Calculated properties

compound, system, functional, remark, result
Sn_6 cluster supported on a WSe2 monolayer, "minimum-energy configuration found, non-reacted with the surface", r²SCAN+rVV10, this method missed its lab check, "energy released per atom when isolated adatoms aggregate into the cluster (positive if exothermic) 1.81 eV; E_(N−1) + E1 − EN (adsorbed clusters and isolated adatom) 2.56 eV; per-atom atomisation energy of the adsorbed cluster into gas-phase atoms, leaving the clean slab 2.79 eV; dissociation energy into adsorbed 4-atom and 2-atom clusters 3.14 eV; dissociation energy into adsorbed 3-atom and 3-atom clusters 3.71 eV"
"a 2-atom Cu cluster on fluorinated α-Al2O3(0001), with 15.3 bridging F per nm²", "lowest form found, unreacted with the surface", r²SCAN+rVV10, this method missed its lab check, "energy released per atom when isolated adatoms aggregate into the cluster (positive if exothermic) 1.18 eV; E_(N−1) + E1 − EN (adsorbed clusters and isolated adatom) 2.37 eV; E_form per atom (vs. bulk metal) 2.81 eV; per-atom atomisation energy of the adsorbed cluster into gas-phase atoms, leaving the clean slab 1.33 eV"
"a 2-atom Al cluster on a free monolayer of MoS2, with one top S in 16 missing", "lowest form found, unreacted with the surface", PBEsol, the same calculation in r2SCAN+rVV10 missed its lab check; each separated part has a vacancy of its own; the flat form isn't level, energy released per atom when isolated adatoms aggregate into the cluster (positive if exothermic) 0.30 eV; E_(N−1) + E1 − EN (adsorbed clusters and isolated adatom) 0.60 eV
a 6-atom W cluster on α-cristobalite SiO2(101) with 4.9 single silanols per nm², "lowest form found, unreacted with the surface", rev-vdW-DF2, the same calculation in r2SCAN+rVV10 missed its lab check; may include a change of the surface itself; rests on an intact structure that is metastable against reacting with the surface, "energy released per atom when isolated adatoms aggregate into the cluster (positive if exothermic) 4.82 eV; E_(N−1) + E1 − EN (adsorbed clusters and isolated adatom) 6.13 eV; E_form per atom (vs. bulk metal) 3.31 eV; per-atom atomisation energy of the adsorbed cluster into gas-phase atoms, leaving the clean slab 5.42 eV; dissociation energy into adsorbed 3-atom and 3-atom clusters 7.87 eV"
Ir_5 on clean Ti-terminated TiN(111), "minimum-energy configuration found, non-reacted with the surface", r²SCAN+rVV10, "this method missed its lab check; a larger cell may hold a lower, longer shape; the program warned about an electronic state; the slab's magnetism may be an artefact", energy released per atom when isolated adatoms aggregate into the cluster (positive if exothermic) 0.18 eV; E_(N−1) + E1 − EN (adsorbed clusters and isolated adatom) 0.29 eV
"3-atom Ir cluster on H-covered Si(100)-(2×1), each dimer atom bearing one H", "lowest-energy motif found, surface reactions not excluded", r²SCAN+rVV10, "this method missed its lab check; may include a change of the surface itself; it reacts with the surface, and a lower structure may well be missing", "energy released per atom when isolated adatoms aggregate into the cluster (positive if exothermic) 0.63 eV; E_form per atom (vs. bulk metal) 1.17 eV; per-atom atomisation energy of the adsorbed cluster into gas-phase atoms, leaving the clean slab 6.41 eV"
cluster of 2 Pd atoms on graphene, "minimum-energy configuration found, non-reacted with the surface", PBEsol, the same calculation in r2SCAN+rVV10 missed its lab check, "energy released per atom when isolated adatoms aggregate into the cluster (positive if exothermic) 0.32 eV; E_(N−1) + E1 − EN (adsorbed clusters and isolated adatom) 0.65 eV; E_form per atom (vs. bulk metal) 2.58 eV; per-atom atomisation energy of the adsorbed cluster into gas-phase atoms, leaving the clean slab 1.86 eV"
"6-atom Mo cluster on hydroxylated monoclinic HfO2(-111), with 2.3 terminal OH and 2.3 bridging OH per nm²", "minimum-energy configuration found, non-reacted with the surface", HSE06+D3(BJ)//r²SCAN+rVV10, the same calculation in r2SCAN+rVV10 missed its lab check; rests on an intact structure that is metastable against reacting with the surface; the program warned about an electronic state, "energy released per atom when isolated adatoms aggregate into the cluster (positive if exothermic) 2.03 eV; per-atom atomisation energy of the adsorbed cluster into gas-phase atoms, leaving the clean slab 3.41 eV; dissociation energy into adsorbed 4-atom and 2-atom clusters 3.05 eV"
molybdenum cluster (n = 4) on a bare TaN(100) substrate in the distorted cubic phase, "minimum-energy configuration found, non-reacted with the surface", r²SCAN+rVV10, "this method missed its lab check; rests on an intact structure that is metastable against reacting with the surface; the program warned about an electronic state; the slab's magnetism may be an artefact; a soft, vacancy-free slab, unlike the real crystal", "energy released per atom when isolated adatoms aggregate into the cluster (positive if exothermic) 1.40 eV; E_(N−1) + E1 − EN (adsorbed clusters and isolated adatom) 2.50 eV; E_form per atom (vs. bulk metal) 1.76 eV; per-atom atomisation energy of the adsorbed cluster into gas-phase atoms, leaving the clean slab 4.23 eV; dissociation energy into adsorbed 2-atom and 2-atom clusters 2.68 eV"
Rh_2 on clean β-Mo2N(001), "minimum-energy configuration found, non-reacted with the surface", PBEsol, the same calculation in r2SCAN+rVV10 missed its lab check; rests on an intact structure that is metastable against reacting with the surface, "energy released per atom when isolated adatoms aggregate into the cluster (positive if exothermic) -0.31 eV; E_(N−1) + E1 − EN (adsorbed clusters and isolated adatom) -0.61 eV; E_form per atom (vs. bulk metal) 0.97 eV; per-atom atomisation energy of the adsorbed cluster into gas-phase atoms, leaving the clean slab 5.70 eV"
Ru4 cluster on Rh(111), "minimum-energy configuration found, non-reacted with the surface", PBEsol, the same calculation in r2SCAN+rVV10 missed its lab check, "energy released per atom when isolated adatoms aggregate into the cluster (positive if exothermic) 0.97 eV; E_(N−1) + E1 − EN (adsorbed clusters and isolated adatom) 1.52 eV; E_form per atom (vs. bulk metal) 1.44 eV; per-atom atomisation energy of the adsorbed cluster into gas-phase atoms, leaving the clean slab 6.33 eV; dissociation energy into adsorbed 2-atom and 2-atom clusters 1.92 eV"
"Ni_6 on Ru(0001)-(2×2)-O (0.25 ML, hcp sites)", "minimum-energy configuration found, non-reacted with the surface", r²SCAN+rVV10, "this method missed its lab check; a larger cell may hold a lower, longer shape; rests on an intact structure that is metastable against reacting with the surface; the program warned about an electronic state; the slab's magnetism may be an artefact", "energy released per atom when isolated adatoms aggregate into the cluster (positive if exothermic) 0.65 eV; E_(N−1) + E1 − EN (adsorbed clusters and isolated adatom) 0.67 eV; E_form per atom (vs. bulk metal) 0.74 eV; per-atom atomisation energy of the adsorbed cluster into gas-phase atoms, leaving the clean slab 4.11 eV; dissociation energy into adsorbed 4-atom and 2-atom clusters 0.81 eV; dissociation energy into adsorbed 3-atom and 3-atom clusters 0.44 eV"
cluster of 2 Al atoms on adsorbate-free Ge(100) in the p(2×2) buckled-dimer reconstruction, "minimum-energy configuration found, non-reacted with the surface", PBEsol, the same calculation in r2SCAN+rVV10 missed its lab check; may include a change of the surface itself, "energy released per atom when isolated adatoms aggregate into the cluster (positive if exothermic) 0.59 eV; E_(N−1) + E1 − EN (adsorbed clusters and isolated adatom) 1.19 eV; E_form per atom (vs. bulk metal) 0.22 eV; per-atom atomisation energy of the adsorbed cluster into gas-phase atoms, leaving the clean slab 3.59 eV"
Cu_2 cluster on the clean RuAl(110) surface, "minimum-energy configuration found, non-reacted with the surface", PBEsol, the same calculation in r2SCAN+rVV10 missed its lab check, "energy released per atom when isolated adatoms aggregate into the cluster (positive if exothermic) 0.14 eV; E_(N−1) + E1 − EN (adsorbed clusters and isolated adatom) 0.28 eV; E_form per atom (vs. bulk metal) 0.43 eV; per-atom atomisation energy of the adsorbed cluster into gas-phase atoms, leaving the clean slab 3.64 eV"
a 6-atom Ir cluster on Ir(111), "lowest form found, unreacted with the surface", PBEsol, the same calculation in r2SCAN+rVV10 missed its lab check, "energy released per atom when isolated adatoms aggregate into the cluster (positive if exothermic) 1.09 eV; E_(N−1) + E1 − EN (adsorbed clusters and isolated adatom) 1.79 eV; E_form per atom (vs. bulk metal) 1.15 eV; per-atom atomisation energy of the adsorbed cluster into gas-phase atoms, leaving the clean slab 7.23 eV; dissociation energy into adsorbed 3-atom and 3-atom clusters 2.40 eV"
Ti_6 cluster supported on a WS2 monolayer, "minimum-energy configuration found, non-reacted with the surface", rev-vdW-DF2, the same calculation in r2SCAN+rVV10 missed its lab check; rests on an intact structure that is metastable against reacting with the surface, "energy released per atom when isolated adatoms aggregate into the cluster (positive if exothermic) 1.67 eV; E_(N−1) + E1 − EN (adsorbed clusters and isolated adatom) 2.12 eV; E_form per atom (vs. bulk metal) 1.56 eV; per-atom atomisation energy of the adsorbed cluster into gas-phase atoms, leaving the clean slab 3.83 eV; dissociation energy into adsorbed 4-atom and 2-atom clusters 2.56 eV; dissociation energy into adsorbed 3-atom and 3-atom clusters 0.45 eV"
Cu_5 cluster on W(110) with a 1/2 ML (2×1) O overlayer in threefold hollows, "minimum-energy configuration found, non-reacted with the surface", r²SCAN+rVV10, "this method missed its lab check; a larger cell may hold a lower, longer shape; rests on an intact structure that is metastable against reacting with the surface", "energy released per atom when isolated adatoms aggregate into the cluster (positive if exothermic) 0.15 eV; E_(N−1) + E1 − EN (adsorbed clusters and isolated adatom) 0.06 eV; E_form per atom (vs. bulk metal) 0.80 eV; per-atom atomisation energy of the adsorbed cluster into gas-phase atoms, leaving the clean slab 3.34 eV; dissociation energy into adsorbed 3-atom and 2-atom clusters -0.38 eV"
Co_5 cluster on the clean GaN(10-10) surface, "minimum-energy configuration found, non-reacted with the surface", r²SCAN+rVV10, this method missed its lab check; its magnetic state differs between methods, "energy released per atom when isolated adatoms aggregate into the cluster (positive if exothermic) 0.74 eV; E_(N−1) + E1 − EN (adsorbed clusters and isolated adatom) 1.16 eV; per-atom atomisation energy of the adsorbed cluster into gas-phase atoms, leaving the clean slab 3.54 eV; dissociation energy into adsorbed 3-atom and 2-atom clusters 1.12 eV"
a 6-atom Ni cluster on bare MgO(100), "lowest form found, unreacted with the surface", PBEsol, the same calculation in r2SCAN+rVV10 missed its lab check, "energy released per atom when isolated adatoms aggregate into the cluster (positive if exothermic) 1.51 eV; E_(N−1) + E1 − EN (adsorbed clusters and isolated adatom) 1.76 eV; E_form per atom (vs. bulk metal) 1.85 eV; per-atom atomisation energy of the adsorbed cluster into gas-phase atoms, leaving the clean slab 3.61 eV; dissociation energy into adsorbed 4-atom and 2-atom clusters 3.12 eV; dissociation energy into adsorbed 3-atom and 3-atom clusters 2.91 eV"
Rh_2 cluster on the clean InP(110) surface, "lowest-energy motif found, surface reactions not excluded", r²SCAN+rVV10, "this method missed its lab check; an atom lies within the surface; it reacts with the surface, and a lower structure may well be missing", "energy released per atom when isolated adatoms aggregate into the cluster (positive if exothermic) 1.16 eV; E_form per atom (vs. bulk metal) 0.35 eV; per-atom atomisation energy of the adsorbed cluster into gas-phase atoms, leaving the clean slab 5.43 eV"
a 2-atom Sn cluster on Ti(0001), "lowest form found, unreacted with the surface", PBEsol, the same calculation in r2SCAN+rVV10 missed its lab check; the program warned about an electronic state; the slab's magnetism may be an artefact, "energy released per atom when isolated adatoms aggregate into the cluster (positive if exothermic) 0.09 eV; E_(N−1) + E1 − EN (adsorbed clusters and isolated adatom) 0.18 eV; per-atom atomisation energy of the adsorbed cluster into gas-phase atoms, leaving the clean slab 4.65 eV"
a 2-atom Ta cluster on bare TiC(100), "lowest form found, unreacted with the surface", PBEsol, the same calculation in r2SCAN+rVV10 missed its lab check, "energy released per atom when isolated adatoms aggregate into the cluster (positive if exothermic) 0.35 eV; E_(N−1) + E1 − EN (adsorbed clusters and isolated adatom) 0.69 eV; E_form per atom (vs. bulk metal) 2.23 eV; per-atom atomisation energy of the adsorbed cluster into gas-phase atoms, leaving the clean slab 6.70 eV"
Pt_6 on clean β-Si3N4(0001), "minimum-energy configuration found, non-reacted with the surface", rev-vdW-DF2, "the same calculation in r2SCAN+rVV10 missed its lab check; the surface is metastable, as it has a lower form; the flat form isn't level", energy released per atom when isolated adatoms aggregate into the cluster (positive if exothermic) 0.00 eV; E_(N−1) + E1 − EN (adsorbed clusters and isolated adatom) 0.02 eV; E_form per atom (vs. bulk metal) 0.37 eV; dissociation energy into adsorbed 4-atom and 2-atom clusters -0.57 eV; dissociation energy into adsorbed 3-atom and 3-atom clusters -1.21 eV
a 2-atom W cluster on monolayer MoSe2, "lowest form found, unreacted with the surface", PBEsol, the same calculation in r2SCAN+rVV10 missed its lab check; rests on an intact structure that is metastable against reacting with the surface, "energy released per atom when isolated adatoms aggregate into the cluster (positive if exothermic) 1.74 eV; E_(N−1) + E1 − EN (adsorbed clusters and isolated adatom) 3.49 eV; E_form per atom (vs. bulk metal) 5.46 eV; per-atom atomisation energy of the adsorbed cluster into gas-phase atoms, leaving the clean slab 3.69 eV"